Simulation summary

| Formula | Symmetry | Case | Method | Result |
|---|---|---|---|---|
| SiSn | Cm | (010) surface, 6.3 Å film, hydrogen-capped | r2SCAN meta-GGA | valence band maximum below the vacuum level 4.83 eV |
| ordered Ge0.25Si0.75 | No. 156 | arsenic-for-germanium substitution (next to 1 Ge and 3 Si), 1-in-9 replacement | GGA-PBE | theoretical HOMO-LUMO gap 0.000 eV |
| carbon | - | substitutional silicon impurity in a sheet, Si doping level: 1.85% | LAK | workfunction 4.20 eV |
| LuScTa2O8 | No. 3 | iridium-for-tantalum substitution (site 1 of 2), 1-in-4 replacement | GGA-PBEsol | cell length a 4.868 Å; unit cell dimension b 5.646 Å; length of lattice vector c 5.173 Å; mean dopant-site bond length (CN = 6) 1.976 Å; ΔV/V (per-atom volumes) -0.518 % |